First-principles data

At the r²SCAN+rVV10 level, Hf₀.₅Zr₀.₅O₂:Sn (polar orthorhombic, Pca2_1) with Sn on 6.25% of cation sites and 1.56% of O sites vacant, the vacancies uncompensated (zero stress, one Hf₁₅Zr₁₅Sn₂O₆₃ special quasirandom structure (SQS)) shows an effective CN of Sn of 6.0, a mean bond length around Sn of 2.203 Å, an effective CN of Hf of 6.7, a mean bond length around Hf of 2.128 Å, an effective CN of Zr of 6.7 and a mean bond length around Zr of 2.143 Å.